monoclinic AsIn6Sb5 [#5], neutral Sb-site vacancy (VSb) (site 2 of 5), 36-atom supercell, referenced to the pure elements; DFT-LDA (remark: doubtful: it includes the strain energy of another functional's geometry); formation energy E_f 2.61 eV
tetragonal AlMg2NaS4 [#121], neutral Mg on the Al site (MgAl), 64-atom supercell, referenced to the pure elements; r2SCAN meta-GGA; formation energy E_f 2.09 eV
trigonal CHfNZr [#156], neutral Zr on the Hf site (ZrHf) (site 1 of 3), 36-atom supercell, referenced to the pure elements; MS-PBEl (remark: doubtful: it includes the strain energy of another functional's geometry); formation energy E_f 0.05 eV
Mg3Ir2ZnSi2 [P3m1], neutral Ir vacancy (site 2 of 2), 32-atom cell, from the pure elements; optB86b-vdW (remark: doubtful: it includes the strain energy of another functional's geometry); formation energy E_f 3.52 eV
orthorhombic LaMgNO [#26], neutral N-site vacancy (VN), 32-atom supercell, referenced to the pure elements; DFT (PBEsol); formation energy E_f 2.53 eV
orthorhombic S3SeW2 [#44], neutral H in an interstitial position (H(i)), 24-atom supercell, referenced to the pure elements; r²SCAN+rVV10+SOC (remark: doubtful: it includes the strain energy of another functional's geometry); formation energy E_f 1.43 eV
rhombohedral Ni9Ta2Y [#166], neutral Ta-site vacancy (VTa), 36-atom supercell, referenced to the pure elements; DFT (PBEsol); formation energy E_f 2.70 eV
hexagonal Ba2CuP2Pd [#187], neutral O in an interstitial position (O(i)), 24-atom supercell, referenced to the pure elements; DFT (PBEsol); formation energy E_f -3.05 eV
rhombohedral BiSn4Te5 [#166], neutral Bi on the Te site (BiTe) (site 3 of 3), 30-atom supercell, referenced to the pure elements; MACE-MPA-0 (machine-learned potential); formation energy E_f 0.53 eV
tetragonal Co6IrTa [#123], neutral Ta on the Ir site (TaIr), 32-atom supercell, referenced to the pure elements; r²SCAN+rVV10 (remark: doubtful: it includes the strain energy of another functional's geometry); formation energy E_f -0.45 eV
Mo4S7Te [P3m1], neutral S vacancy (site 4 of 7), 36-atom cell, from the pure elements; rev-vdW-DF2 (remark: doubtful: it includes the strain energy of another functional's geometry); formation energy E_f 3.34 eV
monoclinic CoNaNi2O6 [#12], neutral O-site vacancy (VO) (site 2 of 2), 30-atom supercell, referenced to the pure elements; DFT-LDA (remark: doubtful: it includes the strain energy of another functional's geometry); formation energy E_f 2.60 eV
MoPt5 [P-62m], neutral Pt vacancy (next to 2 Mo and 10 Pt), 36-atom cell, Pt-rich; PET-MAD-S 1.6 (machine-learned potential); formation energy E_f 1.37 eV
tetragonal LiMnSb [#129], neutral H in an interstitial position (H(i)), 24-atom supercell, referenced to the pure elements; DFT (PBEsol) (remark: doubtful: this method may have relaxed the cell to another structure than the given one); formation energy E_f 0.47 eV
rhombohedral AuP8Pd3 [#148], neutral Au on the Pd site (AuPd), 24-atom supercell, referenced to the pure elements; BEEF-vdW (remark: doubtful: it includes the strain energy of another functional's geometry); formation energy E_f 1.54 eV
rhombohedral Pb4S2SeTe [#166], neutral Pb on the Te site (PbTe), 32-atom supercell, referenced to the pure elements; HSE06 hybrid DFT (remark: doubtful: it includes the strain energy of another functional's geometry); formation energy E_f 2.81 eV
Sc5Co2Ag [Fmmm], neutral Sc-on-Co antisite, 32-atom cell, from the pure elements; r2SCAN meta-GGA; formation energy E_f 1.84 eV
rhombohedral BaI6Pb2 [#166], neutral I on the Pb site (IPb), 36-atom supercell, referenced to the pure elements; rVV10; formation energy E_f 2.38 eV
rhombohedral Ag4Cu3 [#166], neutral Ag-site vacancy (VAg) (next to 12 Ag), 28-atom supercell, Cu-rich conditions; r2SCAN meta-GGA; formation energy E_f 0.72 eV
Z-phase CrNNb, neutral Nb-site vacancy (VNb), 24-atom supercell, referenced to the pure elements; r²SCAN+SOC; formation energy E_f 3.17 eV
rhombohedral perovskite CuLaO3, neutral La on the Cu site (LaCu), 40-atom supercell, referenced to the pure elements; r2SCAN meta-GGA; formation energy E_f -3.13 eV
Hf4InTe8 [R-3m], neutral Hf vacancy (site 1 of 2), 26-atom cell, from the pure elements; r²SCAN+SOC (remark: doubtful: it includes the strain energy of another functional's geometry); formation energy E_f 2.16 eV
tetragonal Nb6RhW [#139], neutral W-site vacancy (VW), 32-atom supercell, referenced to the pure elements; HSE06 hybrid DFT (remark: doubtful: it includes the strain energy of another functional's geometry); formation energy E_f 2.42 eV
monoclinic MoNb3W3 [#8], neutral W-site vacancy (VW) (site 1 of 3), 28-atom supercell, referenced to the pure elements; HSE06 hybrid DFT (remark: doubtful: it includes the strain energy of another functional's geometry); formation energy E_f 4.36 eV
cubic InSc3, neutral Sc-site vacancy (VSc), 32-atom supercell, Sc-rich conditions; DFT-LDA (remark: doubtful: it includes the strain energy of another functional's geometry); formation energy E_f 1.56 eV
hexagonal Ga2NiSc6 [#189], neutral Ga-site vacancy (VGa), 27-atom supercell, referenced to the pure elements; r2SCAN meta-GGA (remark: doubtful); formation energy E_f 2.56 eV
tetragonal Hg4S2SeTe [#121], neutral S-site vacancy (VS), 32-atom supercell, referenced to the pure elements; DFT (PBEsol); formation energy E_f 1.15 eV
rhombohedral C3HfTa2V [#160], neutral Hf on the vanadium site (Hf(V)), 28-atom supercell, referenced to the pure elements; r²SCAN+SOC; formation energy E_f -0.60 eV
orthorhombic In2MgRh [#63], neutral Mg on the Rh site (MgRh), 24-atom supercell, referenced to the pure elements; DFT (PBEsol); formation energy E_f 1.60 eV
orthorhombic InMg5Zn2 [#69], neutral Mg-site vacancy (VMg) (4-fold site), 32-atom supercell, referenced to the pure elements; vdW-DF (remark: doubtful: it includes the strain energy of another functional's geometry); formation energy E_f 0.82 eV
ZnAl4O7 [C2/c], neutral H interstitial, 48-atom cell, from the pure elements; DFT (PBEsol); formation energy E_f 2.17 eV
trigonal SnTe [#164], neutral F in an interstitial position (F(i)), 36-atom supercell, Te-rich conditions; HSE06 hybrid DFT (remark: doubtful: it includes the strain energy of another functional's geometry); formation energy E_f -2.76 eV